Task: estimate the DFT (LDA) result for rhombohedral Li-Ba-Bi compound Li4BaBi2 (R-3m, no. 166) (remark: doubtful: it includes the strain energy of another functional's geometry).
Answer: formation energy from the elements -0.73 eV per atom

Task: estimate the MS0 result for tetragonal thallium gallium diselenide (I4/mcm, no. 140).
Answer: formation energy from the elements -0.55 eV per atom

Q: What does DFT-r2SCAN give for SrCaNI (R-3m)?
A: The formation energy from the elements is -1.39 eV per atom.

Q: What does DFT-r2SCAN give for monoclinic ZnSnPSb (Cc, no. 9)?
A: The formation energy from the elements is -0.17 eV per atom.

Task: estimate the DFT-PBEsol result for hexagonal Ca-Sn compound Ca3Sn (P63/m, no. 176).
Answer: formation energy from the elements -0.50 eV per atom

Task: estimate the SCAN+rVV10 result for tetragonal barium scandium arsenide BaSc2As2 (I4/mmm, no. 139) (remark: doubtful: it includes the strain energy of another functional's geometry).
Answer: formation energy from the elements -1.21 eV per atom

Q: What does DFT (LDA) give for orthorhombic tungsten ruthenium oxide WRuO4 (Cmmm, no. 65) (remark: doubtful: it includes the strain energy of another functional's geometry)?
A: The formation energy from the elements is -1.87 eV per atom.

Task: estimate the r2SCAN-L result for orthorhombic TiSnS2Se2 (Imm2, no. 44) (remark: doubtful: it includes the strain energy of another functional's geometry).
Answer: formation energy from the elements -0.85 eV per atom

Task: estimate the DFT-r2SCAN result for monoclinic Fe-Ru-Rh-Ni compound FeRuRh8Ni2 (Cm, no. 8).
Answer: formation energy from the elements 0.01 eV per atom

Task: estimate the RPA@r2SCAN result for orthorhombic magnesium nickel oxide Mg3NiO4 (Cmmm, no. 65).
Answer: formation energy from the elements -2.58 eV per atom

Q: What does DFT-PBEsol give for orthorhombic zinc gallium tin antimonide ZnGaSnSb3 (Imm2, no. 44)?
A: The formation energy from the elements is -0.02 eV per atom.

Task: estimate the PET-OMAD-S (machine-learned potential) result for cubic Ca-Au-Bi compound CaAuBi (F-43m, no. 216).
Answer: formation energy from the elements -0.74 eV per atom

Task: estimate the DFT-r2SCAN result for a 2D sheet of monoclinic hafnium titanium sulfide Hf3Ti2S10 (C2/m, no. 12) (1-layer) (remark: doubtful: it includes the strain energy of another functional's geometry).
Answer: formation energy from the elements -1.68 eV per atom

Q: What does MACE-MPA-0 (machine-learned potential) give for Pt4Pd3 (Immm)?
A: The formation energy from the elements is -0.03 eV per atom.

Q: What does HSE06+D3(BJ) give for monoclinic tantalum palladium telluride TaPdTe2 (P21/c, no. 14) (remark: doubtful: it includes the strain energy of another functional's geometry)?
A: The formation energy from the elements is -0.45 eV per atom.

Task: estimate the PBEsol+D3(BJ) result for monoclinic In3Se2S2 (C2/m, no. 12) (remark: doubtful: it includes the strain energy of another functional's geometry).
Answer: formation energy from the elements -0.57 eV per atom

Q: What does r2SCAN+SOC give for orthorhombic tantalum copper germanide TaCuGe (Pnma, no. 62)?
A: The formation energy from the elements is -0.21 eV per atom.

Q: What does PET-OMat-S+D3(BJ) (machine-learned potential) give for CaSrZnBi2 (Cmc21)?
A: The formation energy from the elements is -0.62 eV per atom.

Q: What does DFT-PBEsol give for tetragonal BeZnGe2As4 (I-4, no. 82)?
A: The formation energy from the elements is -0.13 eV per atom.

Q: What does r2SCAN+rVV10 give for orthorhombic Pb6Te3Se2S (Pmm2, no. 25)?
A: The formation energy from the elements is -0.57 eV per atom.

Q: What does DFT-HSE06 give for tetragonal palladium tin germanide Pd7SnGe2 (I4/mmm, no. 139) (remark: doubtful: it includes the strain energy of another functional's geometry)?
A: The formation energy from the elements is -0.67 eV per atom.

Task: estimate the PET-MAD-S 1.6 (machine-learned potential) result for Ti4ZnGeC2 (P-6m2).
Answer: formation energy from the elements -0.80 eV per atom

Q: What does DFT-PBEsol give for Ti2Rh6B (Fm-3m)?
A: The formation energy from the elements is -0.71 eV per atom.

Task: estimate the r2SCAN+rVV10 result for Y6CoBr10 (P-1) (remark: doubtful: it includes the strain energy of another functional's geometry).
Answer: formation energy from the elements -1.97 eV per atom